- ScLa₂Ge₂, (100)-oriented film, about 8 Å thick (on the ordered crystal's own axes), with Ce for the outermost La: PBEsol net magnetic moment μ 0.33 Bohr magnetons per atom
- tetragonal Fe₂TmSi₂ [I4/mmm]: HSE12 net magnetic moment μ 0.83 Bohr magnetons per atom
- trigonal BiCoRbCl₆ [P312], (11-20) surface, 13.4 Å film: r²SCAN net magnetic moment μ 0.33 Bohr magnetons per atom
- orthorhombic samarium oxide fluoride (SmOF) [Pnma], (001) surface, 6.8 Å film: PBEsol net magnetic moment μ 1.67 Bohr magnetons per atom